Crystal; Case; Method; Shorter of the two reacting Mo-Cl distances at the TS [Å]; Larger reactive Mo-Cl separation at the transition state [Å]
Mo(110) (clean surface); "reaction MoCl5 → MoCl4* + Cl* at a full inhibitor layer of phenol (bound by phenol → C6H5O* + ½ H2; 2.6 per nm²), lateral cell area: 1.54 nm²"; r2SCAN+rVV10; 2.55; 3.10